Calculated properties

Q: What does HSE06 on r2SCAN geometries give for a Ga atom (bonded to 5 O at 1.83 to 1.98 Å) in non-crystalline In-Ga oxide of metal composition In:Ga = 1:1 (quenched structure 2, no defects) (remark: such values missed their lab check; a learned potential made the glass)?
A: The quadrupole coupling C_Q of ⁷¹Ga is 21.6 MHz.

Q: What does HSE06 on r2SCAN geometries give for a Ga atom (neighbours O at 1.85 and 1.89 Å; H at 1.55 Å; nearest metal Zn at 2.69 Å; 1.55 Å from the defect) at an O vacancy holding one H (charge 0; as H on metal; the missing O was bonded to 1 In, 1 Ga and 1 Zn; nearest metals Ga at 1.6 Å, In at 1.8 Å, Ga at 2.6 Å, Ga at 3.5 Å and Ga at 3.6 Å) in amorphous InGaZnO4 (remark: not checked against measurements; a learned potential made the glass; the structure isn't a minimum in HSE06; this method's Ga and In couplings were 30 to 70% too small in two measured radicals; the isotropic part lacks core polarization; this form is never the stable one in HSE06)?
A: The isotropic ⁶⁹Ga hyperfine coupling is -7.0 MHz, the principal ⁶⁹Ga hyperfine value (smallest in size) is -87.0 MHz, the principal ⁶⁹Ga hyperfine value (middle in size) is -94.0 MHz and the principal ⁶⁹Ga hyperfine value (largest in size) is 160 MHz.

Task: estimate the ωB97M-V//ωB97X-D3(BJ) result for SiH(CH3)3 + SiHCl → CH3Si(CH3)2SiH2Cl (insertion, gas phase).
Answer: Eckart tunneling factor at the highest transition state (100 °C) 1, Eckart tunneling factor at the highest transition state (200 °C) 1, Eckart tunneling factor at the highest transition state (300 °C) 1 and Eckart tunneling factor at the highest transition state (400 °C) 1

Task: estimate the harmonic transition-state theory on r2SCAN+rVV10//rev-vdW-DF2 result for the surface step CH3C(O)CHC(CH2)O* + O* → CH2C(O)CHC(CH2)O* + OH* on the (111) face of rhodium (remark: the same calculation in rev-vdW-DF2 missed its lab check on barriers; the barrier may be too low, as DFT didn't follow the whole path; the slab's lower magnetic state isn't used).
Answer: log10 of the forward rate constant in s⁻¹ (200 °C, per site at unit coverages) 3.3, log10 of the forward rate constant in s⁻¹ (300 °C, per site at unit coverages) 4.8, log10 of the forward rate constant in s⁻¹ (400 °C, per site at unit coverages) 5.8 and log10 of the backward rate constant in s⁻¹ (300 °C, per site at unit coverages) 3.4

Q: What does HSE06-D3(BJ)//r2SCAN+rVV10 give for the reaction HfI3* + Cl* → Hf vacancy + HfClI3(g) at a top Hf atom (originally bonded to 4 O and 3 Cl) on chlorinated monoclinic HfO2(-111), with 9.2 Cl per nm² (1.31 nm² cell) (remark: not checked against measurements; includes the strain of a crowded layer; may include a rearrangement of the surface)?
A: The desorption energy of the etch product is 2.04 eV.

Task: estimate the B3LYP-D4/C-PCM with no outer waters result for aqueous-phase [AgCl(OH)]− (geometry: linear, multiplicity: 1).
Answer: bond length from Ag to Cl 2.363 Å and bond length from Ag to hydroxide 2.094 Å

Q: What does r2SCAN+rVV10 with HSE06 band edges give for the H_i defect in cubic InP (space group #216) (Δμi = 0 for all elements, relative to the elemental phases) (remark: not checked against measurements)?
A: The formation energy with Fermi level in mid gap is 0.90 eV and the most stable charge with Fermi level in mid gap is 1 e.

Task: estimate the TASK on r2SCAN+rVV10 geometries result for a shorted capacitor of tetragonal (P42/nmc) HfO2 (100) between W(110) electrodes (8 cation planes thick, clamped to the polar phase's lattice, pseudocubic indices, fourfold axis in the plane along the polar phase's long axis, bcc W strained to fit the film, abrupt single-domain model) (remark: the same calculation in HSE06 missed its lab check).
Answer: electron barrier (mean of both interfaces) 1.81 eV and hole barrier (mean of both interfaces) 4.17 eV

Task: estimate the ωB97M-V//r2SCAN+rVV10 result for HF adsorbed on fluorinated MgO(111), with 13.1 bridging F per nm² (non-dissociative adsorption, θ = 1.09 nm⁻²) (remark: not checked against measurements).
Answer: adsorption energy (negative if bound) -0.13 eV

Q: What does RPBE on rescaled r2SCAN geometries give for an unsupported (100) film with a thickness of 1.75 nm, made of W (space group #229) (11 monolayers, 300 K, transport along [011]) (remark: not checked against measurements)?
A: The ballistic conductance per width (Fermi level shifted by -0.2 eV) is 16.9 G₀/nm, the ballistic conductance per width (Fermi level shifted by -0.1 eV) is 15.3 G₀/nm, the ballistic conductance per width (Fermi level shifted by +0.1 eV) is 15.4 G₀/nm and the ballistic conductance per width (Fermi level shifted by +0.2 eV) is 15.7 G₀/nm.

Task: estimate the rev-vdW-DF2 with spin-orbit coupling result for an anti-aligned PtSe2 bilayer in the AbC AcB registry (P = 2 GPa along the layer normal, ABC notation starting at the bottom, uppercase for anion sites) (remark: not checked against measurements).
Answer: mean electrostatic potential at the upper layer's atoms minus the lower's 95.9 mV

Q: What does PBEsol give for wurtzite AlN with Ca on 16.7% of the cation sites and Si on 16.7% of the cation sites ((0001) film at +2% biaxial strain, one quasi-random Al32Ca8Si8N48 cell) (remark: the same calculation in r2SCAN+rVV10 missed its lab check)?
A: The electromechanical coupling kt² is 9.6 %.

Q: What does one-shot HSE06 on r2SCAN+rVV10 orbitals and geometries give for a Pca2_1 ZrO2 (010) slab in vacuum (2 cation layers) (polar axis ∥ c, adsorbate-free) (remark: not checked against measurements; the film left that phase as it relaxed, and what it became depends on the search)?
A: The excess energy per surface area (mean of both faces, relative to the crystal) is 1.159 J/m² and the energy relative to the bulk monoclinic (P21/c) phase is 1031.9 meV per cation.

Q: What does a collision-limit estimate on ωB97M(2)//PBE0-D3(BJ) give for the gas-phase reaction Co(MeCp)(cod) → Co(cod) + MeCp (cod: 1,5-cyclooctadiene) (remark: not checked against measurements; far from the other functionals)?
A: The log10 of an upper bound on the high-pressure rate constant in s⁻¹ (200 °C) is -36.3, the log10 of an upper bound on the high-pressure rate constant in s⁻¹ (300 °C) is -26.2 and the log10 of an upper bound on the high-pressure rate constant in s⁻¹ (400 °C) is -19.1.

Task: estimate the RPBE ΔSCF on r2SCAN+rVV10 geometries result for a surface Ti atom (bonded to 3 O, and to 3 F and Mo of the adsorbate; 1.0 Å above the adsorbate-free surface's top heavy atom) beside intact adsorbed MoF6 on TiN(111), with a full layer of O in the places of the next N, and H on one O in three (coverage 1.08 per nm²) (remark: its lab check passed, but had no case like this; an idealized termination; may be in another magnetic state; a bond of the surface opens).
Answer: core-level Ti 2p3/2 binding-energy shift (relative to the substrate's own line) 0.28 eV

Task: estimate the PBEsol on HSE06 geometries result for the Va_In–Va_O complex in bixbyite In2O3 (space group #206) (charge 0, spin 1/2, on the In site with 6 O at a mean 2.19 Å, about C1 symmetry, nucleus: In with 6 O at 2.13 to 2.24 Å, 4.74 Å from the atom with the most spin) (remark: this charge is never the stable one).
Answer: quadrupole coupling eQVzz/h of ¹¹⁵In -86.7 MHz and net spin on the atom (in its Voronoi cell) 0.002 electrons

Task: estimate the CCSD(T)//ωB97X-D3(BJ) result for the gas-phase dissociative ionization e⁻ + LaI2(OH) → LaI2⁺ + OH + 2 e⁻ (remark: not checked against measurements).
Answer: thermochemical threshold energy at 0 K 11.53 eV

Task: estimate the r2SCAN-D4//ωB97X-D3(BJ) result for the gas-phase dissociative ionization e⁻ + AlMe(vinyl) → Al(vinyl) + CH3⁺ + 2 e⁻ (remark: not checked against measurements).
Answer: thermochemical threshold energy at 0 K 12.14 eV

Q: What does HISS give for O vacancy near the amorphous Al2O3/amorphous InGa3Zn2O8 interface (5.1 Å into the amorphous Al2O3 from interface 2, total charge +2, reaction: H in the O vacancy + H on a nearby anion → the vacancy + H2) (remark: one path at one site in one model; the H2 is bound to the site; not checked against measurements)?
A: The reverse barrier is 0.12 eV.

Q: What does r2SCAN give for an In atom (neighbours O at 2.07, 2.09, 2.14, 2.25 and 2.29 Å; nearest metal Ga at 3.02 Å; 5.42 Å from the defect) at an O vacancy (charge +1; the missing O was bonded to 2 In, 1 Ga and 1 Zn; nearest metals Ga at 1.8 Å, Zn at 1.9 Å, In at 2.7 Å, In at 2.7 Å and Zn at 3.3 Å) in a-InGaZnO (In:Ga:Zn = 2:1:2) (remark: a learned potential made the glass; this form is never the stable one in HSE06)?
A: The net s spin on the atom (in its PAW sphere) is 0.001 electrons, the net p spin on the atom (in its PAW sphere) is 0.000 electrons and the net d spin on the atom (in its PAW sphere) is 0.000 electrons.

Q: What does HSE06 (partly with r2SCAN force constants) + T-matrix and Boltzmann transport give for the C_O defect in rutile SnO2 (C relaxed into a vacancy–C_i-like complex with q = +4, phonon–electron scattering omitted, directional avg.) (remark: the same calculation in r2SCAN missed its lab check on dopants that give free carriers; the defect's scattering is probably a little low; rough, as a distortion around the defect is nearly unstable)?
A: The lattice thermal conductivity at 300 K (1e17 defects/cm³) is 47.6 W/(m K), the lattice thermal conductivity at 300 K (1e18 defects/cm³) is 46.3 W/(m K), the lattice thermal conductivity at 300 K (1e19 defects/cm³) is 38.2 W/(m K), the lattice thermal conductivity at 300 K (1e20 defects/cm³) is 18.9 W/(m K) and the lattice thermal conductivity at 300 K (1e21 defects/cm³) is 6.08 W/(m K).

Q: What does LAK on r2SCAN geometries give for F-43m GaAs containing 8.1×10²⁰ cm⁻³ of Zn_Ga defects (3.7% of Ga sites) (neutral dopants arranged periodically, fixed undoped r2SCAN cell, without spin-orbit interaction) (remark: not checked against measurements)?
A: The Fermi level below the valence band edge is 0.243 eV and the Fermi level below the conduction band edge is 1.609 eV.

Q: What does scalar-relativistic LDA give for an isolated pair of neutral P and Pt atoms (lowest electronic state found, head-on collision, by centre-of-mass energy) (remark: not checked against measurements)?
A: The distance of closest approach (at 300 eV) is 0.817 Å, the distance of closest approach (at 1000 eV) is 0.583 Å and the distance of closest approach (at 3000 eV) is 0.4098 Å.

Q: What does PBE0-D3(BJ)//ωB97X-D3(BJ) give for O-atom loss on electron ionization of gaseous ScOF (products: ScF⁺ + O + 2 e⁻) (remark: not checked against measurements)?
A: The thermochemical threshold energy at 0 K is 13.05 eV.

Task: estimate the HSE06 on r2SCAN geometries result for the (111) ISF in Ge (space group #227) (3% out-of-plane compression, with work against the resulting constant stress counted in the energy, periodic array with 45 Å spacing) (remark: not checked against measurements; a shift away from the gap comes only from the repetition).
Answer: theoretical band gap narrowing 0.098 eV, valence band edge relative to the perfect crystal's -0.029 eV and conduction band edge relative to the perfect crystal's -0.127 eV

Q: What does r2SCAN give for the P_i defect in Au (space group #225)?
A: The relaxation volume (216-site supercell) is 27.0 Å³, the distance from the defect atom to the nearest Au atom is 2.37 Å and the Bader charge of the P defect atom is 0.27 e.

Task: estimate the transition-state theory on r2SCAN+rVV10 result for hexanethiol adsorbed on NH2/NH-terminated amorphous Si3N4 (4.3 NH2/nm², 4.3 NH/nm²) (simulation cell cross-section 1.16 nm²) (remark: not checked against measurements; one patch of a glass that a learned potential made; the slab has a lower form).
Answer: Arrhenius activation energy of molecular desorption (250 °C) 0.76 eV, log10 of the prefactor of molecular desorption in s⁻¹ (250 °C) 17.9, log10 of the rate constant of molecular desorption in s⁻¹ (150 °C) 8.8, log10 of the rate constant of molecular desorption in s⁻¹ (250 °C) 10.5, log10 of the rate constant of molecular desorption in s⁻¹ (350 °C) 11.7 and log10 of the rate constant of molecular desorption in s⁻¹ (450 °C) 12.5

Q: What does LDA on r2SCAN+rVV10 geometries give for (0001)-oriented wurtzite Al0.67Sc0.33N between shorted (111)-oriented aluminum electrodes (8 cation planes thick, ordered alloy with zigzag chains of the rarer cation, fcc Al strained to fit the film, abrupt single-domain model, with 1/3 O added for each outermost cation at its top interface, polarized toward the top interface) (remark: not checked against measurements; an electrode reconstructed; an electrode reconstructed in the reference capacitor; includes any change in the interface's reconstruction)?
A: The energy change from the stoichiometric interface (relative to O2 at 0 K, uncorrected) is -5.14 eV per O added.

Q: What does RPBE//rev-vdW-DF2 give for BOC(CH3)(CHC(CH3)(O)) adsorbed on Ni(111) (remark: the same calculation in rev-vdW-DF2 missed its lab check; some starts fell apart, so it may be short-lived)?
A: The formation energy (against BH3(g), H2O(g), CH4(g) and H2(g)) is 5.48 eV.

Task: estimate the r2SCAN result for wurtzite-type GaN with Sc substituting 50% of the cations in c-axis-oriented columns (σ = 0, Ga24Sc24N48 supercell).
Answer: lattice constant a 3.380 Å and lattice constant c 5.157 Å

Q: What does RPBE on rescaled rev-vdW-DF2 geometries give for Al substituted for one Mo atom 4.6 Å beneath the Mo/Si-terminated tetragonal MoSi2(110) surface (remark: the same calculation in rev-vdW-DF2 missed its lab check on pure metals)?
A: The substitution energy (Al taken from solid Al, Mo returned to solid Mo) is 3.17 eV.

Task: estimate the PBE0-D3(BJ) on r2SCAN+rVV10 geometries result for one He atom in low-density amorphous SiO2 (diffusion bottleneck in a single cell, its center 2.83 Å from the closest atom of the guest-free glass, closest contact d(He–O) = 2.85 Å) (remark: not checked against measurements; the glass is a bond-switching model; what the saddle joins is unconfirmed).
Answer: barrier to permeation (highest point of the easiest path through the glass, relative to the free gas) -0.04 eV and barrier to diffusion (highest point of the easiest path through the glass, relative to the lowest site) 0.01 eV